Simulation summary

At the level of a mean-field microkinetic model on rev-vdW-DF2 (worse than guessing on published processes), iridium thermal ALD on the Ir(111) surface by alternating IrCl(CO)3 and N2O pulses (doses: 10 Pa for 2 s then 100 Pa for 10 s, with 5 s purges) (remark: this model missed its lab check; the model has no sink for the precursor's carbon, so any that stays limits growth; by-products leave only because the model's crowding weakens their binding; self-limited growth; growth may be false, as it's under a layer whose volatility is assumed) shows a net Ir growth per cycle (200 °C) of 0.99 atoms/nm².